Simulation summary

Crystal, Space group, System, Method, Remark, E_form [eV]
trigonal Nb3Mn8Si, P3m1, "neutral vacancy on the Mn sublattice (next to 6 Mn), supercell size: 36 atoms, reference: pure elements", r2SCAN+rVV10, doubtful, 1.13
orthorhombic PdAu14In, Amm2, "neutral vacancy on the Au sublattice (site 4 of 7), supercell size: 32 atoms, reference: pure elements", optPBE-vdW, doubtful: it includes the strain energy of another functional's geometry, 0.05
trigonal In3Ga3Se5Te, P3m1, "neutral In-on-Ga antisite defect (site 1 of 3), supercell size: 48 atoms, reference: pure elements", rVV10, -, 0.27
orthorhombic Hf3TaNi2, Fmm2, "neutral Ni-on-Hf antisite defect (next to 7 Hf, 4 Ni and 4 Ta), supercell size: 36 atoms, reference: pure elements", MACE-MPA-0 (machine-learned potential), -, 0.25
cubic BaPdSn, P213, "neutral H interstitial, supercell size: 24 atoms, reference: pure elements", DFT-HSE06, doubtful: it includes the strain energy of another functional's geometry, -0.02
cubic ScCu4Al, F-43m, "neutral Sc-on-Cu antisite defect, supercell size: 24 atoms, reference: pure elements", optB88-vdW, doubtful: it includes the strain energy of another functional's geometry, 1.55
cubic Cs3SO4F, P-43m, "neutral O interstitial, supercell size: 36 atoms, reference: pure elements", MACE-MPA-0+D3(BJ) (machine-learned potential), -, 2.26
Fe3PtPd2, Cmmm, "neutral Pt vacancy, 36-atom cell, from the pure elements", DFT-PBEsol, -, 2.59
CaPdRhGe2, I-4m2, "neutral Ge vacancy, 25-atom cell, from the pure elements", DFT-HSE06, doubtful: it includes the strain energy of another functional's geometry, 2.04
hexagonal SrPd2Ga3, P6/mmm, "neutral vacancy on the Sr sublattice, supercell size: 36 atoms, reference: pure elements", DFT-PBEsol, -, 3.30
orthorhombic NaIO3, Pnma, "neutral vacancy on the Na sublattice, supercell size: 40 atoms, reference: pure elements", MACE-MPA-0 (machine-learned potential), -, 4.04
hexagonal MgCu6Al, P-6m2, "neutral vacancy on the Cu sublattice (site 2 of 2), supercell size: 24 atoms, reference: pure elements", WC, doubtful: it includes the strain energy of another functional's geometry, 1.03